crystal	symmetry	system	theory	remark	result
diamond cubic Si	Fd-3m	B on Si's site next to interstitial Fe, charge 0, spin 3/2, about C3v symmetry, nucleus: Si with 4 Si at 2.36 to 2.39 Å and 1 Fe at 2.81 Å, 2.81 Å from the atom with the most spin, mean of 3 alike	DD-PBE0 on HSE06 geometries	-	spin density integrated over the atom's Voronoi cell -0.008 electrons
amorphous InGaZnO4	-	O atom (bonded to 1 In and 2 Ga at 1.86 to 2.16 Å), defect-free, quenched sample 3	r2SCAN with semicore states	such values missed their lab check; a learned potential made the glass	¹⁷O QCC (C_Q) 5.50 MHz
amorphous HfO2 with 6.7 OH per nm²	-	S atom (bonded to H and C, and to Hf of the surface) of intact adsorbed BuSH, coverage 0.84 per nm²	HSE06 ΔSCF on r2SCAN+rVV10 geometries	not checked against measurements; one small patch, and a learned potential made the glass	core-level S 2p3/2 binding-energy shift (relative to S bonded to H and C in gaseous BuSH) -0.82 eV
dichloro(tetramethylethylenediamine)cobalt adsorbed on α-cristobalite SiO2(101) with 4.9 single silanols per nm²	-	not dissociated, surface concentration 0.61E14 cm-2	r2SCAN+rVV10	-	energy cost of deforming the surface to its adsorbed geometry 0.48 eV; E$_{def}$(adsorbate) 0.17 eV; interaction energy of the strained adsorbate and surface in the distortion/interaction analysis -1.94 eV; non-local van der Waals contribution to the adsorption energy -0.44 eV
the reaction CH3NH* → CH3* + NH* on Ru(0001)	-	-	harmonic transition-state theory on RPBE//rev-vdW-DF2	-	lg(k$_{fwd}$/s⁻¹) at 200 °C -0.7; lg(k$_{fwd}$/s⁻¹) at 300 °C 1.7; lg(k$_{fwd}$/s⁻¹) at 400 °C 3.5; log10 k$_b$ (s⁻¹ per site, unit coverages) at 300 °C -5.2